[r2SCAN] non-crystalline In–Ga–Zn oxide with [In]:[Ga]:[Zn] = 2:3:1, O atom (bonded to 2 In and 1 Ga; 3.84 Å from the defect) at interstitial H (charge -1; as H on metal; nearest metals In at 1.7 Å, In at 3.0 Å, Ga at 3.1 Å, Ga at 3.3 Å and Ga at 3.6 Å) (remark: such values missed their lab check; a learned potential made the glass; usually not the lowest form at this charge): oxygen-17 quadrupolar coupling C_Q = 4.81 MHz, EFG asymmetry parameter η = 0.44
[r2SCAN] amorphous InZnO_x (In/Zn = 1/2), O atom (bonded to 1 In and 3 Zn at 1.96 to 2.18 Å), defect-free, quenched sample 5 (remark: such values missed their lab check; a learned potential made the glass): oxygen-17 quadrupolar coupling C_Q = 3.13 MHz, EFG asymmetry parameter η = 0.80
[HSE06 on r2SCAN geometries] amorphous GaZnO_x (Ga/Zn = 1/1), O atom (bonded to 2 Ga and 1 Zn; 3.28 Å from the defect) at an O vacancy holding one H (charge -1; as H on metal; the missing O was bonded to 2 Ga and 2 Zn; nearest metals Ga at 1.7 Å, Zn at 2.1 Å, Ga at 2.3 Å, Zn at 2.4 Å and Zn at 2.8 Å) (remark: such values missed their lab check; a learned potential made the glass; it may ionize in a larger cell; metals trap two of the electrons): oxygen-17 quadrupolar coupling C_Q = 4.61 MHz
[r2SCAN] amorphous In-Ga oxide (In:Ga = 1:2), O atom (bonded to 2 In and 2 Ga; 3.56 Å from the defect) at an O vacancy (charge +2; the missing O was bonded to 1 In and 2 Ga; nearest metals Ga at 2.1 Å, In at 2.1 Å, Ga at 2.2 Å, Ga at 2.6 Å and Ga at 3.4 Å) (remark: such values missed their lab check; a learned potential made the glass): oxygen-17 quadrupolar coupling C_Q = 3.30 MHz, EFG asymmetry parameter η = 0.47
[LAK on r2SCAN geometries] Ga2O3 with an amorphous structure, O atom (bonded to 3 Ga; 2.58 Å from the defect) at an O vacancy holding one H (charge -1; as H on metal; the missing O was bonded to 3 Ga; nearest metals Ga at 1.4 Å, Ga at 1.5 Å, Ga at 2.6 Å, Ga at 2.8 Å and Ga at 3.4 Å) (remark: such values missed their lab check; a learned potential made the glass; the structure isn't a minimum in HSE06; metals trap two of the electrons): oxygen-17 quadrupolar coupling C_Q = 6.22 MHz
[LAK on r2SCAN geometries] non-crystalline In–Ga–Zn oxide with [In]:[Ga]:[Zn] = 1:4:1, O atom (bonded to 1 Ga and 2 Zn; 3.63 Å from the defect) at an O vacancy holding two H (charge 0; as two H on metals; the missing O was bonded to 1 In, 1 Ga and 1 Zn; nearest metals Zn at 2.1 Å, Ga at 2.2 Å, In at 2.6 Å, Ga at 2.8 Å and Zn at 3.1 Å) (remark: such values missed their lab check; a learned potential made the glass): oxygen-17 quadrupolar coupling C_Q = -3.37 MHz
[LAK on r2SCAN geometries] amorphous GaZnO_x (Ga/Zn = 5/1), O atom (bonded to 2 Ga and 2 Zn; 2.85 Å from the defect) at an O vacancy with one H 2.9 Å away (charge -1; as H on metal; the missing O was bonded to 3 Ga; the metals nearest to the vacant site are Ga at 1.5 Å, Ga at 1.6 Å, Ga at 2.1 Å, Ga at 3.1 Å and Ga at 3.5 Å) (remark: such values missed their lab check; a learned potential made the glass; metals trap two of the electrons): oxygen-17 quadrupolar coupling C_Q = 2.82 MHz
[LAK on r2SCAN geometries] non-crystalline In–Ga–Zn oxide with [In]:[Ga]:[Zn] = 2:1:3, O atom (neighbours Ga at 1.89 Å (which has 5 O), Zn at 2.07 Å (4 O), In at 2.13 Å (5 O); 2.5 Å from the defect) at interstitial H (charge -1; as H on metal; nearest metals In at 1.8 Å, Ga at 1.9 Å, Zn at 2.5 Å, Zn at 3.2 Å and In at 3.3 Å) (remark: such values missed their lab check; a learned potential made the glass; usually not the lowest form at this charge; includes a lasting rearrangement of the glass): oxygen-17 quadrupolar coupling C_Q = 4.84 MHz, EFG asymmetry parameter η = 0.64
[r2SCAN] amorphous In-Zn oxide (In:Zn = 2:1), O atom (bonded to 3 In and 2 Zn; to 2 In and 2 Zn without the defect; 3.89 Å from the defect) at an O vacancy (charge +2; the missing O was bonded to 4 In and 1 Zn; nearest metals In at 2.3 Å, In at 2.3 Å, Zn at 2.4 Å, In at 2.4 Å and In at 2.5 Å) (remark: such values missed their lab check; a learned potential made the glass): oxygen-17 quadrupolar coupling C_Q = -1.15 MHz, EFG asymmetry parameter η = 0.65
[LAK on r2SCAN geometries] amorphous InGaO_x (In/Ga = 1/5), O atom (bonded to 1 In and 2 Ga; 3.17 Å from the defect) at interstitial H (charge +1; as a hydroxyl; nearest metals Ga at 2.4 Å, Ga at 2.5 Å, Ga at 2.6 Å, In at 2.8 Å and Ga at 2.8 Å) (remark: such values missed their lab check; a learned potential made the glass): oxygen-17 quadrupolar coupling C_Q = 4.78 MHz
[r2SCAN] non-crystalline In–Ga–Zn oxide with [In]:[Ga]:[Zn] = 3:1:1, O atom (bonded to 3 In; 3.64 Å from the defect) at an O vacancy (charge +2; the missing O was bonded to 2 In and 2 Zn; nearest metals Zn at 2.2 Å, In at 2.5 Å, Zn at 2.6 Å, In at 2.7 Å and Zn at 3.6 Å) (remark: such values missed their lab check; a learned potential made the glass): oxygen-17 quadrupolar coupling C_Q = 6.08 MHz, EFG asymmetry parameter η = 0.15
[r2SCAN] amorphous GaZnO_x (Ga/Zn = 2/1), O atom (bonded to 2 Ga and 2 Zn at 1.86 to 2.07 Å), defect-free, quenched sample 3 (remark: such values missed their lab check; a learned potential made the glass): oxygen-17 quadrupolar coupling C_Q = -2.52 MHz, EFG asymmetry parameter η = 0.77
[LAK on r2SCAN geometries] non-crystalline In–Ga–Zn oxide with [In]:[Ga]:[Zn] = 1:2:1, O atom (bonded to 2 In, 1 Ga and 1 Zn; to 2 In and 1 Ga without the defect; 3.69 Å from the defect) at an O vacancy holding one H (charge +1; as H on metal; the missing O was bonded to 2 Ga and 1 Zn; nearest metals Ga at 1.7 Å, Zn at 2.2 Å, Ga at 2.9 Å, Ga at 3.0 Å and Zn at 3.3 Å) (remark: such values missed their lab check; a learned potential made the glass; includes a lasting rearrangement of the glass): oxygen-17 quadrupolar coupling C_Q = 2.52 MHz
[r2SCAN] non-crystalline In–Ga–Zn oxide with [In]:[Ga]:[Zn] = 4:1:1, O atom (bonded to 1 In, 1 Ga and 1 Zn at 1.85 to 2.17 Å), defect-free, quenched sample 5 (remark: such values missed their lab check; a learned potential made the glass; the sign means little, as η is near 1): oxygen-17 quadrupolar coupling C_Q = 4.03 MHz, EFG asymmetry parameter η = 0.94
[r2SCAN] non-crystalline In–Ga–Zn oxide with [In]:[Ga]:[Zn] = 3:2:1, O atom (bonded to 2 In and 1 Ga; to 2 In, 1 Ga and 1 Zn without the defect; 3.64 Å from the defect) at interstitial H (charge -1; as a hydroxyl; nearest metals Ga at 2.3 Å, Ga at 2.5 Å, In at 2.6 Å, In at 3.1 Å and In at 3.2 Å) (remark: such values missed their lab check; a learned potential made the glass; metals trap two of the electrons, and in HSE06 such forms are almost never as stable as charge +1; includes a lasting rearrangement of the glass): oxygen-17 quadrupolar coupling C_Q = -4.35 MHz, EFG asymmetry parameter η = 0.72
[HSE06 on r2SCAN geometries] amorphous InGaO_x (In/Ga = 2/1), O atom (bonded to 3 In at 2.09 to 2.14 Å), defect-free, quenched sample 7 (remark: such values missed their lab check; a learned potential made the glass): oxygen-17 quadrupolar coupling C_Q = 4.07 MHz